Relaxed structures from a DFT study of interstitial Ni at the threading edge (a-type) dislocation in SiC (P63mc)

They can include metastable forms and reference structures, such as a clean host or a free molecule. Learned potentials proposed many of the starting structures, and made any amorphous part.

The defect in the dipole's cell (C240NiSi240), relaxed in r2SCAN:
481
Lattice="13.9724 -16.1839 0.0157 16.7774 16.1839 -0.0009 0 0 10.0766" pbc="T T T"
Si 14.805 -13.963 0.014
Si 13.474 -11.267 0.013
Si 16.605 -11.303 0.014
Si 10.407 -11.244 0.011
Si 8.992 -8.575 0.008
Si 21.332 -8.542 0.014
Si 7.485 -5.976 0.006
Si 10.503 -5.943 0.008
Si 19.754 -5.742 0.018
Si 22.884 -5.741 0.015
Si 3.01 -3.268 0.008
Si 8.907 -3.335 0.01
Si 11.856 -3.203 0.009
Si 24.573 -3.055 0.022
Si 18.043 -3.045 0.01
Si 21.326 -2.913 0.021
Si 9.953 -0.528 0.009
Si 26.494 -0.409 0.023
Si 29.591 -0.442 0.017
Si 19.119 -0.23 0.01
Si 4.043 2.111 0.012
Si 7.647 2.096 0.025
Si 25.448 2.306 0.018
Si 28.477 2.251 0.014
Si 9.008 4.911 0.002
Si 24.177 5.052 0.009
Si 21.182 5.202 0.007
Si 12.045 10.405 0
Si 16.811 13.047 0.004
Si 13.744 13.078 0.003
Si 4.812 -0.77 0.078
Si 7.12 -0.805 0.113
Si 23.328 -0.302 0.051
C 16.822 2.426 1.847
C 19.661 2.66 1.803
C 14.833 -13.966 1.905
C 10.412 -11.26 1.895
C 13.485 -11.278 1.903
C 16.621 -11.31 1.912
C 8.991 -8.601 1.887
C 12.032 -8.611 1.896
C 15.114 -8.588 1.904
C 18.232 -8.564 1.911
C 21.332 -8.542 1.913
C 7.485 -6.011 1.878
C 10.504 -5.97 1.889
C 13.532 -5.907 1.898
C 16.623 -5.84 1.903
C 22.904 -5.766 1.912
C 19.761 -5.73 1.919
C 5.962 -3.47 1.852
C 8.915 -3.373 1.885
C 3.026 -3.26 1.89
C 11.859 -3.229 1.897
C 14.895 -3.165 1.898
C 24.618 -3.087 1.916
C 18.037 -3.043 1.909
C 21.406 -2.975 1.921
C 7.314 -0.77 1.935
C 4.685 -0.675 1.929
C 10.044 -0.551 1.888
C 1.838 -0.492 1.878
C 12.982 -0.46 1.89
C 15.999 -0.388 1.89
C 26.533 -0.42 1.909
C 29.59 -0.445 1.903
C 23.437 -0.346 1.928
C 18.969 -0.089 1.881
C 4.095 2.103 1.9
C 7.498 2.055 1.906
C 10.775 2.209 1.894
C 28.496 2.246 1.901
C 13.878 2.297 1.879
C 25.461 2.292 1.898
C 22.576 2.488 1.853
C 5.815 4.816 1.897
C 8.976 4.884 1.903
C 12.102 4.972 1.89
C 15.15 5.046 1.876
C 24.177 5.02 1.887
C 18.141 5.136 1.867
C 21.179 5.146 1.874
C 10.47 7.668 1.895
C 13.561 7.7 1.887
C 16.606 7.729 1.88
C 19.65 7.7 1.877
C 22.723 7.651 1.878
C 21.202 10.219 1.876
C 18.178 10.335 1.884
C 12.057 10.384 1.892
C 15.137 10.381 1.887
C 16.819 13.034 1.89
C 13.765 13.062 1.893
C 20.425 -0.019 2.351
Si 21.036 1.678 2.35
Si 13.196 -14.861 2.532
Si 11.906 -12.167 2.531
Si 15.009 -12.184 2.528
Si 10.491 -9.499 2.528
Si 13.56 -9.496 2.53
Si 16.667 -9.492 2.53
Si 19.787 -9.508 2.53
Si 8.998 -6.865 2.525
Si 5.948 -6.818 2.523
Si 12.03 -6.842 2.527
Si 15.097 -6.784 2.529
Si 18.216 -6.711 2.533
Si 21.328 -6.681 2.536
Si 7.458 -4.295 2.517
Si 4.453 -4.246 2.517
Si 10.427 -4.219 2.523
Si 13.419 -4.12 2.526
Si 16.521 -4.027 2.529
Si 26.14 -4.009 2.539
Si 22.969 -3.945 2.544
Si 5.987 -1.768 2.512
Si 8.741 -1.63 2.521
Si 3.196 -1.498 2.536
Si 11.582 -1.443 2.521
Si 14.574 -1.375 2.515
Si 24.91 -1.304 2.543
Si 28.003 -1.347 2.537
Si 17.669 -1.247 2.522
Si 5.691 0.99 2.476
Si 9.283 1.168 2.506
Si 2.36 1.258 2.51
Si 12.442 1.315 2.511
Si 26.901 1.349 2.534
Si 15.472 1.392 2.505
Si 23.887 1.42 2.531
Si 18.352 1.608 2.476
Si 4.202 3.918 2.505
Si 7.417 3.894 2.503
Si 10.592 4.015 2.51
Si 13.682 4.089 2.51
Si 25.629 4.061 2.528
Si 16.69 4.181 2.502
Si 22.637 4.21 2.526
Si 19.666 4.32 2.505
Si 8.929 6.721 2.518
Si 12.035 6.776 2.517
Si 15.098 6.817 2.514
Si 24.224 6.755 2.525
Si 18.122 6.858 2.514
Si 21.181 6.855 2.521
Si 19.666 9.421 2.521
Si 10.482 9.489 2.521
Si 13.587 9.485 2.519
Si 16.639 9.479 2.519
Si 18.27 12.084 2.523
Si 15.258 12.15 2.522
Si 17.064 14.807 2.52
Si 19.741 -3.851 2.551
Si 21.777 -1.205 2.619
C 5.963 -1.858 4.329
Ni 21.025 0.638 4.328
C 13.237 -14.865 4.432
C 11.926 -12.174 4.426
C 15.026 -12.187 4.428
C 10.497 -9.51 4.42
C 13.568 -9.503 4.426
C 16.673 -9.493 4.433
C 19.791 -9.52 4.439
C 8.998 -6.883 4.409
C 12.028 -6.855 4.419
C 5.944 -6.83 4.403
C 15.093 -6.791 4.429
C 18.218 -6.714 4.44
C 21.329 -6.685 4.443
C 4.446 -4.276 4.389
C 7.458 -4.327 4.393
C 10.422 -4.247 4.407
C 13.397 -4.135 4.421
C 16.501 -4.035 4.433
C 26.164 -4.017 4.441
C 8.765 -1.706 4.402
C 3.238 -1.521 4.411
C 11.539 -1.47 4.415
C 14.526 -1.397 4.411
C 28.056 -1.357 4.433
C 17.635 -1.277 4.407
C 24.973 -1.31 4.436
C 5.643 1.063 4.418
C 9.265 1.171 4.423
C 2.396 1.262 4.42
C 12.401 1.304 4.416
C 26.927 1.343 4.429
C 15.452 1.374 4.405
C 23.875 1.409 4.416
C 18.384 1.583 4.38
C 4.207 3.927 4.415
C 7.41 3.867 4.417
C 10.582 4.004 4.415
C 25.64 4.05 4.422
C 13.67 4.072 4.41
C 16.687 4.156 4.399
C 22.625 4.165 4.406
C 19.695 4.252 4.383
C 8.923 6.708 4.421
C 24.219 6.736 4.411
C 12.033 6.765 4.417
C 15.099 6.802 4.408
C 18.132 6.828 4.398
C 21.177 6.844 4.399
C 19.664 9.407 4.399
C 10.485 9.483 4.426
C 13.597 9.475 4.416
C 16.65 9.464 4.407
C 15.285 12.138 4.414
C 18.288 12.073 4.403
C 17.115 14.793 4.416
C 22.977 -3.936 4.457
C 19.739 -3.825 4.457
C 21.894 -1.186 4.5
Si 13.499 -11.286 5.049
Si 16.628 -11.314 5.045
Si 8.988 -8.617 5.047
Si 12.034 -8.621 5.048
Si 15.115 -8.595 5.048
Si 18.234 -8.572 5.05
Si 7.48 -6.031 5.044
Si 10.496 -5.989 5.046
Si 13.521 -5.918 5.046
Si 16.614 -5.848 5.05
Si 5.957 -3.518 5.047
Si 3.05 -3.276 5.037
Si 11.828 -3.247 5.044
Si 14.861 -3.176 5.043
Si 4.797 -0.694 5.004
Si 12.915 -0.474 5.045
Si 15.927 -0.394 5.036
Si 18.893 -0.086 5.043
Si 7.494 2.015 5.041
Si 4.097 2.116 5.027
Si 10.757 2.205 5.037
Si 13.86 2.282 5.037
Si 16.843 2.407 5.043
Si 19.844 2.52 5.027
Si 5.816 4.805 5.034
Si 8.969 4.863 5.029
Si 12.095 4.96 5.033
Si 15.151 5.029 5.032
Si 24.172 4.992 5.048
Si 18.164 5.087 5.03
Si 21.176 5.126 5.032
Si 22.717 7.638 5.043
Si 10.471 7.66 5.036
Si 13.566 7.69 5.036
Si 16.617 7.708 5.035
Si 19.65 7.687 5.037
Si 21.199 10.204 5.041
Si 18.188 10.326 5.037
Si 12.07 10.379 5.041
Si 15.154 10.37 5.039
Si 16.852 13.025 5.039
Si 13.8 13.056 5.04
Si 14.861 -13.971 5.052
Si 10.424 -11.27 5.051
Si 21.332 -8.55 5.052
Si 22.908 -5.761 5.058
Si 19.765 -5.73 5.053
Si 8.902 -3.427 5.05
Si 18.011 -3.053 5.051
Si 24.648 -3.08 5.06
Si 21.436 -2.915 5.094
Si 7.281 -1.03 5.102
Si 9.97 -0.567 5.064
Si 1.913 -0.501 5.06
Si 29.651 -0.454 5.06
Si 23.497 -0.358 5.075
Si 26.589 -0.429 5.057
Si 28.522 2.237 5.054
Si 25.465 2.287 5.056
Si 22.473 2.42 5.091
C 14.855 -13.967 6.946
C 10.427 -11.254 6.936
C 13.494 -11.274 6.939
C 16.621 -11.308 6.94
C 8.999 -8.584 6.926
C 12.034 -8.602 6.934
C 15.112 -8.588 6.941
C 18.232 -8.577 6.949
C 7.485 -5.998 6.918
C 10.494 -5.951 6.927
C 13.521 -5.901 6.936
C 16.616 -5.847 6.946
C 5.956 -3.497 6.908
C 8.874 -3.353 6.916
C 3.042 -3.275 6.906
C 11.819 -3.223 6.928
C 14.865 -3.166 6.934
C 18.008 -3.068 6.948
C 5.136 -0.781 6.877
C 6.777 -0.808 6.89
C 9.811 -0.552 6.941
C 2.035 -0.506 6.942
C 12.875 -0.469 6.931
C 29.676 -0.451 6.947
C 15.913 -0.413 6.919
C 26.596 -0.421 6.949
C 18.924 -0.3 6.905
C 23.56 -0.339 6.947
C 4.101 2.116 6.93
C 7.584 2.088 6.938
C 10.798 2.226 6.933
C 28.527 2.243 6.942
C 13.882 2.29 6.925
C 25.499 2.294 6.939
C 16.872 2.365 6.917
C 22.619 2.545 6.931
C 19.754 2.587 6.89
C 5.827 4.796 6.935
C 8.994 4.898 6.925
C 12.111 4.982 6.925
C 15.167 5.034 6.918
C 24.195 5.05 6.924
C 18.162 5.123 6.903
C 21.179 5.178 6.9
C 10.47 7.68 6.932
C 13.568 7.704 6.926
C 16.615 7.729 6.917
C 19.647 7.716 6.912
C 22.722 7.673 6.917
C 21.197 10.227 6.914
C 18.183 10.342 6.916
C 12.055 10.395 6.935
C 15.147 10.386 6.925
C 16.847 13.035 6.923
C 13.779 13.066 6.93
C 21.333 -8.55 6.95
C 19.753 -5.742 6.953
C 22.881 -5.738 6.959
C 24.599 -3.067 6.958
C 21.313 -2.879 6.987
Si 4.582 -2.489 7.548
Si 20.113 0.9 7.542
Si 18.254 3.394 7.535
Si 13.344 -13.052 7.572
Si 16.513 -13.11 7.573
Si 11.98 -10.374 7.569
Si 15.075 -10.391 7.569
Si 18.224 -10.431 7.571
Si 8.954 -10.318 7.568
Si 7.487 -7.712 7.565
Si 10.517 -7.708 7.567
Si 13.563 -7.693 7.567
Si 16.659 -7.67 7.569
Si 19.775 -7.611 7.572
Si 22.876 -7.589 7.575
Si 5.958 -5.18 7.565
Si 8.964 -5.098 7.569
Si 11.968 -5.008 7.564
Si 15.025 -4.966 7.565
Si 18.137 -4.884 7.569
Si 24.489 -4.866 7.575
Si 21.311 -4.775 7.583
Si 7.346 -2.547 7.571
Si 10.25 -2.333 7.565
Si 13.261 -2.259 7.561
Si 16.336 -2.198 7.561
Si 26.253 -2.194 7.577
Si 19.513 -2.061 7.566
Si 23.076 -2.083 7.589
Si 3.756 0.342 7.569
Si 8.093 0.336 7.587
Si 0.556 0.445 7.564
Si 11.238 0.449 7.568
Si 14.299 0.51 7.56
Si 25.152 0.529 7.588
Si 28.202 0.475 7.577
Si 17.299 0.595 7.556
Si 22.323 0.836 7.556
Si 5.835 2.927 7.572
Si 9.125 3.09 7.558
Si 12.281 3.19 7.556
Si 27.057 3.165 7.572
Si 15.322 3.258 7.553
Si 24.12 3.323 7.572
Si 21.191 3.489 7.565
Si 7.387 5.773 7.556
Si 10.521 5.86 7.555
Si 13.615 5.918 7.553
Si 16.643 5.978 7.55
Si 19.658 6.001 7.556
Si 22.711 5.96 7.564
Si 21.188 8.516 7.56
Si 12.021 8.597 7.557
Si 15.098 8.616 7.556
Si 18.142 8.599 7.556
Si 19.728 11.164 7.558
Si 13.633 11.287 7.558
Si 16.703 11.267 7.557
Si 18.424 13.905 7.558
Si 15.379 13.96 7.559
C 7.49 -7.695 9.444
C 5.962 -5.149 9.436
C 4.525 -2.474 9.431
C 7.404 -2.505 9.435
C 3.567 0.37 9.438
C 8.291 0.375 9.443
C 11.348 0.472 9.45
C 17.428 0.619 9.433
C 20.395 0.909 9.431
C 22.026 0.851 9.443
C 15.354 3.28 9.434
C 24.09 3.326 9.442
C 18.274 3.408 9.396
C 21.193 3.539 9.419
C 13.624 5.931 9.447
C 16.649 5.988 9.435
C 19.659 6.02 9.434
C 22.716 5.979 9.439
C 21.193 8.528 9.441
C 15.093 8.625 9.448
C 18.137 8.608 9.443
C 19.715 11.171 9.447
C 18.374 13.916 9.449
C 14.431 -15.726 9.464
C 16.483 -13.101 9.476
C 13.308 -13.042 9.468
C 11.966 -10.365 9.462
C 15.064 -10.383 9.471
C 18.223 -10.432 9.477
C 8.943 -10.312 9.451
C 10.518 -7.699 9.455
C 13.564 -7.682 9.465
C 16.663 -7.663 9.472
C 19.774 -7.602 9.479
C 22.876 -7.586 9.478
C 8.981 -5.08 9.451
C 11.984 -4.991 9.46
C 15.042 -4.952 9.464
C 18.15 -4.871 9.473
C 24.475 -4.861 9.476
C 21.312 -4.779 9.487
C 10.302 -2.308 9.454
C 13.312 -2.241 9.458
C 16.387 -2.181 9.464
C 26.205 -2.188 9.476
C 23.022 -2.091 9.491
C 19.572 -2.046 9.492
C 14.391 0.53 9.451
C 25.021 0.546 9.48
C 28.12 0.486 9.469
C 5.839 2.886 9.469
C 9.157 3.107 9.466
C 12.318 3.208 9.453
C 27.02 3.178 9.46
C 7.387 5.774 9.463
C 10.53 5.871 9.459
C 12.017 8.605 9.455
C 13.615 11.296 9.455
C 16.686 11.277 9.451
C 15.331 13.969 9.453
Si 16.918 2.392 10.047
Si 19.788 2.594 10.032
Si 12.029 -8.594 10.086
Si 15.108 -8.58 10.087
Si 18.231 -8.572 10.089
Si 13.533 -5.888 10.084
Si 16.626 -5.835 10.085
Si 5.957 -3.433 10.067
Si 14.902 -3.147 10.082
Si 1.904 -0.495 10.072
Si 12.966 -0.449 10.081
Si 16.019 -0.386 10.078
Si 10.85 2.239 10.079
Si 13.932 2.308 10.07
Si 22.557 2.532 10.055
Si 5.826 4.795 10.074
Si 12.129 4.995 10.073
Si 15.181 5.051 10.067
Si 18.175 5.132 10.066
Si 10.476 7.687 10.075
Si 13.569 7.715 10.073
Si 16.615 7.737 10.073
Si 19.649 7.73 10.078
Si 22.726 7.685 10.08
Si 21.202 10.248 10.08
Si 18.172 10.348 10.078
Si 15.134 10.396 10.076

The defect in the dipole's cell (C240NiSi240, charge +1, net moment 1 μB), relaxed in r2SCAN:
481
Lattice="13.9724 -16.1839 0.0157 16.7774 16.1839 -0.0009 0 0 10.0766" pbc="T T T"
Si 3.011 -3.275 0.005
Si 8.9 -3.336 0.008
Si 11.846 -3.201 0.009
Si 9.943 -0.524 0.01
Si 12.955 -0.446 0.012
Si 16.01 -0.387 0.018
Si 19.204 -0.287 0.013
Si 4.05 2.115 0.009
Si 7.644 2.103 0.024
Si 10.84 2.245 0.008
Si 13.921 2.31 0.009
Si 9.004 4.922 0.003
Si 12.123 5.001 0.004
Si 15.179 5.045 0.005
Si 4.808 -0.773 0.076
Si 7.114 -0.804 0.111
C 5.958 -3.478 1.848
C 22.58 2.447 1.85
C 19.695 2.527 1.839
C 14.849 -13.963 1.897
C 10.426 -11.257 1.885
C 13.498 -11.272 1.895
C 16.63 -11.302 1.906
C 8.991 -8.609 1.881
C 12.036 -8.607 1.89
C 15.119 -8.577 1.899
C 18.234 -8.545 1.906
C 21.33 -8.52 1.909
C 7.479 -6.022 1.874
C 10.499 -5.971 1.886
C 13.528 -5.9 1.895
C 16.623 -5.816 1.899
C 19.761 -5.692 1.909
C 22.899 -5.733 1.902
C 8.906 -3.373 1.884
C 3.026 -3.27 1.886
C 11.849 -3.226 1.898
C 14.882 -3.152 1.901
C 24.632 -3.077 1.895
C 18.031 -2.989 1.898
C 21.403 -2.903 1.889
C 7.301 -0.764 1.936
C 4.68 -0.681 1.926
C 1.842 -0.494 1.873
C 10.032 -0.547 1.889
C 12.967 -0.454 1.898
C 15.965 -0.371 1.907
C 26.556 -0.417 1.893
C 29.603 -0.446 1.894
C 23.502 -0.323 1.891
C 4.107 2.103 1.896
C 7.498 2.061 1.906
C 10.764 2.216 1.899
C 28.521 2.249 1.887
C 13.861 2.303 1.894
C 25.499 2.3 1.874
C 16.821 2.402 1.885
C 5.817 4.829 1.893
C 8.971 4.897 1.903
C 12.094 4.98 1.897
C 15.148 5.037 1.891
C 24.182 5.003 1.874
C 18.147 5.092 1.877
C 21.172 5.101 1.871
C 22.717 7.627 1.874
C 10.465 7.684 1.893
C 13.561 7.698 1.889
C 16.611 7.709 1.884
C 19.65 7.675 1.877
C 21.2 10.205 1.873
C 18.18 10.321 1.882
C 12.06 10.388 1.885
C 15.142 10.372 1.884
C 16.824 13.026 1.885
C 13.774 13.059 1.884
Ni 19.657 -0.247 2.239
Si 13.219 -14.861 2.523
Si 11.924 -12.162 2.521
Si 15.021 -12.179 2.522
Si 10.498 -9.497 2.521
Si 13.567 -9.49 2.524
Si 16.672 -9.481 2.525
Si 19.788 -9.493 2.525
Si 8.996 -6.871 2.521
Si 5.944 -6.835 2.519
Si 12.028 -6.84 2.524
Si 15.095 -6.772 2.525
Si 18.215 -6.69 2.526
Si 21.325 -6.655 2.527
Si 4.451 -4.258 2.513
Si 7.452 -4.303 2.514
Si 10.418 -4.219 2.522
Si 13.407 -4.117 2.527
Si 16.504 -4.003 2.53
Si 26.151 -4.01 2.527
Si 22.979 -3.904 2.526
Si 19.729 -3.806 2.535
Si 5.98 -1.775 2.51
Si 8.728 -1.628 2.522
Si 3.195 -1.507 2.532
Si 11.566 -1.44 2.525
Si 14.546 -1.371 2.532
Si 28.023 -1.35 2.525
Si 24.949 -1.307 2.519
Si 21.833 -1.077 2.507
Si 5.708 0.982 2.472
Si 9.273 1.174 2.509
Si 2.375 1.256 2.504
Si 12.42 1.321 2.522
Si 15.434 1.4 2.534
Si 23.951 1.44 2.51
Si 26.938 1.353 2.519
Si 21.103 1.597 2.507
Si 4.209 3.922 2.501
Si 7.415 3.903 2.502
Si 10.583 4.023 2.515
Si 13.667 4.094 2.524
Si 25.651 4.065 2.515
Si 16.679 4.17 2.529
Si 22.646 4.186 2.513
Si 19.667 4.266 2.514
Si 8.924 6.736 2.516
Si 24.226 6.743 2.517
Si 12.029 6.784 2.519
Si 15.096 6.811 2.522
Si 18.127 6.833 2.52
Si 21.177 6.825 2.519
Si 19.667 9.404 2.519
Si 10.48 9.507 2.514
Si 13.589 9.483 2.517
Si 16.643 9.465 2.519
Si 15.266 12.142 2.516
Si 18.273 12.072 2.519
Si 17.073 14.802 2.513
Si 17.608 -1.179 2.555
Si 18.317 1.599 2.589
C 5.957 -1.866 4.327
C 13.264 -14.867 4.422
C 11.942 -12.172 4.416
C 15.038 -12.184 4.422
C 10.504 -9.509 4.412
C 13.574 -9.499 4.419
C 16.678 -9.485 4.427
C 19.791 -9.506 4.434
C 8.996 -6.888 4.404
C 12.026 -6.853 4.415
C 5.942 -6.845 4.399
C 15.091 -6.785 4.425
C 18.216 -6.696 4.432
C 21.325 -6.659 4.434
C 4.444 -4.288 4.386
C 7.453 -4.335 4.39
C 10.414 -4.247 4.405
C 13.386 -4.133 4.42
C 16.486 -4.029 4.429
C 26.166 -4.014 4.429
C 22.966 -3.881 4.438
C 19.723 -3.787 4.438
C 8.753 -1.705 4.402
C 3.237 -1.531 4.406
C 11.522 -1.468 4.419
C 14.497 -1.394 4.426
C 28.067 -1.362 4.42
C 17.563 -1.265 4.44
C 24.98 -1.315 4.411
C 21.794 -1.04 4.431
C 5.655 1.06 4.416
C 9.25 1.176 4.426
C 2.412 1.259 4.415
C 12.372 1.309 4.427
C 26.979 1.342 4.413
C 15.397 1.376 4.432
C 23.986 1.419 4.399
C 21.092 1.494 4.383
C 4.214 3.93 4.411
C 7.407 3.875 4.416
C 10.57 4.012 4.419
C 13.652 4.077 4.423
C 16.666 4.149 4.424
C 22.637 4.149 4.393
C 25.661 4.051 4.409
C 19.67 4.253 4.387
C 8.918 6.722 4.419
C 24.223 6.727 4.402
C 12.023 6.775 4.419
C 15.091 6.799 4.416
C 18.123 6.819 4.403
C 21.177 6.817 4.396
C 19.664 9.39 4.397
C 10.476 9.506 4.419
C 13.594 9.476 4.414
C 16.649 9.455 4.407
C 15.288 12.132 4.408
C 18.29 12.06 4.399
C 17.121 14.785 4.409
C 20.701 0.008 4.521
C 18.293 1.576 4.457
Si 14.881 -13.97 5.045
Si 10.441 -11.266 5.041
Si 13.512 -11.281 5.041
Si 16.636 -11.309 5.039
Si 8.992 -8.62 5.04
Si 12.039 -8.618 5.042
Si 15.117 -8.59 5.042
Si 18.235 -8.561 5.045
Si 21.329 -8.536 5.047
Si 7.476 -6.039 5.04
Si 10.492 -5.99 5.042
Si 13.515 -5.915 5.044
Si 16.606 -5.841 5.045
Si 19.758 -5.715 5.043
Si 22.9 -5.734 5.047
Si 5.953 -3.525 5.044
Si 8.893 -3.428 5.048
Si 3.05 -3.286 5.033
Si 11.815 -3.245 5.044
Si 14.841 -3.171 5.047
Si 24.659 -3.075 5.047
Si 17.977 -3.041 5.048
Si 4.792 -0.701 5.001
Si 26.613 -0.424 5.041
Si 23.553 -0.319 5.028
Si 7.488 2.018 5.04
Si 4.108 2.115 5.022
Si 10.737 2.21 5.044
Si 28.558 2.239 5.043
Si 25.532 2.288 5.042
Si 22.592 2.406 5.035
Si 19.711 2.551 5.041
Si 5.817 4.814 5.031
Si 8.961 4.872 5.03
Si 12.08 4.968 5.04
Si 15.133 5.029 5.048
Si 24.186 4.988 5.035
Si 18.143 5.088 5.043
Si 21.177 5.099 5.03
Si 22.717 7.623 5.037
Si 10.462 7.674 5.034
Si 13.56 7.692 5.039
Si 16.612 7.704 5.039
Si 19.65 7.671 5.037
Si 21.198 10.192 5.038
Si 18.19 10.315 5.035
Si 12.071 10.384 5.035
Si 15.155 10.366 5.036
Si 16.857 13.018 5.034
Si 13.809 13.053 5.031
Si 21.405 -2.887 5.05
Si 7.269 -1.029 5.099
Si 9.955 -0.564 5.066
Si 1.919 -0.505 5.055
Si 12.89 -0.47 5.054
Si 29.665 -0.455 5.05
Si 15.885 -0.39 5.065
Si 18.866 -0.11 5.057
Si 13.823 2.286 5.055
Si 16.779 2.399 5.087
C 14.869 -13.966 6.939
C 10.437 -11.253 6.926
C 13.503 -11.27 6.931
C 16.628 -11.301 6.935
C 8.999 -8.59 6.919
C 12.037 -8.599 6.928
C 15.114 -8.581 6.936
C 18.233 -8.563 6.943
C 21.331 -8.533 6.945
C 7.482 -6.006 6.914
C 10.49 -5.953 6.924
C 13.517 -5.897 6.934
C 16.611 -5.839 6.942
C 19.75 -5.722 6.943
C 22.88 -5.717 6.946
C 5.952 -3.502 6.906
C 8.868 -3.355 6.914
C 3.042 -3.284 6.903
C 11.81 -3.221 6.928
C 14.853 -3.163 6.937
C 17.992 -3.064 6.943
C 24.608 -3.062 6.942
C 21.312 -2.845 6.948
C 5.132 -0.785 6.874
C 6.77 -0.809 6.889
C 2.04 -0.51 6.937
C 9.8 -0.549 6.943
C 12.86 -0.464 6.94
C 29.686 -0.453 6.938
C 15.893 -0.406 6.949
C 26.61 -0.422 6.93
C 18.889 -0.306 6.931
C 23.565 -0.337 6.905
C 4.108 2.119 6.926
C 7.579 2.094 6.938
C 10.785 2.232 6.94
C 28.545 2.245 6.931
C 13.864 2.296 6.945
C 25.521 2.296 6.925
C 22.622 2.522 6.892
C 19.743 2.566 6.897
C 5.828 4.807 6.932
C 8.988 4.909 6.926
C 12.102 4.989 6.932
C 15.159 5.029 6.935
C 24.198 5.038 6.912
C 18.158 5.106 6.918
C 21.179 5.158 6.897
C 10.466 7.692 6.929
C 13.566 7.704 6.929
C 16.615 7.719 6.921
C 19.647 7.699 6.912
C 22.721 7.659 6.912
C 21.196 10.216 6.911
C 18.184 10.331 6.914
C 12.057 10.399 6.928
C 15.15 10.381 6.923
C 16.852 13.029 6.917
C 13.787 13.063 6.92
C 16.851 2.355 6.964
Si 4.579 -2.494 7.545
Si 19.494 -2.057 7.547
Si 22.332 0.828 7.545
Si 20.105 0.876 7.531
Si 21.194 3.468 7.548
Si 16.523 -13.106 7.568
Si 13.36 -13.048 7.564
Si 11.988 -10.37 7.562
Si 15.081 -10.385 7.563
Si 18.227 -10.422 7.566
Si 8.959 -10.324 7.559
Si 7.486 -7.72 7.56
Si 10.517 -7.709 7.562
Si 13.563 -7.689 7.563
Si 16.658 -7.662 7.564
Si 19.774 -7.598 7.565
Si 22.874 -7.576 7.568
Si 5.956 -5.186 7.562
Si 8.959 -5.101 7.566
Si 11.961 -5.007 7.563
Si 15.017 -4.962 7.564
Si 18.128 -4.876 7.562
Si 24.495 -4.861 7.564
Si 21.311 -4.76 7.562
Si 7.34 -2.549 7.569
Si 10.241 -2.332 7.565
Si 13.247 -2.255 7.564
Si 16.316 -2.194 7.566
Si 26.267 -2.193 7.563
Si 23.087 -2.079 7.56
Si 3.76 0.343 7.565
Si 8.084 0.339 7.587
Si 0.567 0.447 7.557
Si 11.224 0.454 7.573
Si 14.28 0.516 7.576
Si 25.174 0.535 7.561
Si 28.22 0.478 7.565
Si 17.292 0.579 7.597
Si 5.837 2.933 7.569
Si 9.117 3.098 7.561
Si 12.266 3.197 7.567
Si 27.077 3.17 7.562
Si 15.307 3.256 7.583
Si 24.128 3.311 7.552
Si 18.245 3.378 7.563
Si 7.384 5.784 7.554
Si 10.514 5.869 7.556
Si 13.608 5.919 7.562
Si 22.713 5.948 7.557
Si 16.639 5.969 7.561
Si 19.658 5.986 7.558
Si 21.188 8.505 7.557
Si 12.021 8.6 7.555
Si 15.099 8.611 7.557
Si 18.143 8.589 7.556
Si 19.729 11.156 7.555
Si 13.64 11.285 7.552
Si 16.708 11.26 7.554
Si 18.427 13.901 7.553
Si 15.388 13.958 7.551
C 8.947 -10.318 9.442
C 7.487 -7.705 9.44
C 10.517 -7.7 9.45
C 5.96 -5.155 9.433
C 8.976 -5.083 9.448
C 4.523 -2.479 9.428
C 7.399 -2.506 9.434
C 3.57 0.372 9.434
C 8.284 0.38 9.443
C 22.048 0.841 9.426
C 20.432 0.886 9.415
C 27.038 3.18 9.447
C 24.095 3.314 9.425
C 18.289 3.381 9.429
C 21.197 3.512 9.415
C 16.653 5.973 9.446
C 19.66 6.001 9.437
C 22.715 5.962 9.433
C 21.192 8.515 9.438
C 15.097 8.617 9.45
C 18.139 8.595 9.444
C 19.715 11.162 9.444
C 13.622 11.293 9.448
C 16.69 11.27 9.448
C 18.377 13.913 9.444
C 15.339 13.967 9.446
C 14.44 -15.724 9.457
C 16.493 -13.095 9.471
C 13.322 -13.037 9.459
C 11.974 -10.362 9.454
C 15.07 -10.376 9.465
C 18.226 -10.419 9.473
C 13.564 -7.677 9.46
C 16.663 -7.651 9.467
C 19.774 -7.583 9.473
C 22.877 -7.57 9.472
C 11.979 -4.988 9.458
C 15.036 -4.945 9.463
C 18.144 -4.859 9.469
C 24.482 -4.856 9.464
C 21.317 -4.762 9.469
C 10.294 -2.306 9.454
C 13.304 -2.236 9.462
C 16.377 -2.177 9.468
C 26.218 -2.187 9.462
C 19.581 -2.078 9.467
C 23.036 -2.084 9.464
C 11.341 0.478 9.455
C 14.387 0.534 9.466
C 25.043 0.546 9.453
C 28.134 0.487 9.456
C 17.46 0.595 9.496
C 5.841 2.895 9.467
C 9.152 3.116 9.468
C 12.312 3.213 9.464
C 15.358 3.27 9.464
C 7.386 5.79 9.461
C 10.527 5.88 9.461
C 13.625 5.929 9.456
C 12.02 8.607 9.453
Si 19.806 2.554 10.048
Si 14.819 -13.959 10.084
Si 13.484 -11.262 10.082
Si 16.611 -11.295 10.086
Si 10.418 -11.242 10.077
Si 8.993 -8.58 10.078
Si 12.032 -8.591 10.08
Si 15.11 -8.573 10.082
Si 18.231 -8.558 10.084
Si 21.331 -8.527 10.086
Si 7.482 -5.983 10.079
Si 10.499 -5.944 10.081
Si 13.527 -5.884 10.081
Si 16.619 -5.826 10.08
Si 19.751 -5.724 10.084
Si 22.888 -5.728 10.079
Si 5.953 -3.438 10.063
Si 14.889 -3.143 10.083
Si 24.589 -3.054 10.077
Si 18.028 -3.038 10.075
Si 21.335 -2.908 10.063
Si 1.91 -0.497 10.067
Si 26.518 -0.408 10.082
Si 29.605 -0.442 10.084
Si 23.37 -0.298 10.085
Si 25.471 2.31 10.07
Si 28.497 2.255 10.079
Si 16.925 2.376 10.082
Si 22.57 2.52 10.056
Si 5.827 4.806 10.071
Si 24.184 5.042 10.072
Si 18.179 5.114 10.075
Si 21.183 5.179 10.076
Si 10.474 7.697 10.073
Si 13.57 7.714 10.076
Si 16.619 7.726 10.077
Si 19.651 7.716 10.077
Si 22.725 7.672 10.075
Si 21.201 10.238 10.076
Si 18.175 10.338 10.076
Si 12.052 10.406 10.069
Si 15.14 10.389 10.074
Si 16.817 13.041 10.075
Si 13.756 13.075 10.07
